We ran PBE+D3(BJ) on a sheet of Sb2Te3 in R-3m (1 layer) and found that its EA is 4.1 eV.
We ran DFT-PBEsol on the (0 1 0) surface of mercury zinc telluride (Hg2ZnTe3) in Imm2 (t_film = 20.6 Å) (remark: doubtful: it includes the strain energy of another functional's geometry) and found that its surface energy γ is 0.2 J/m².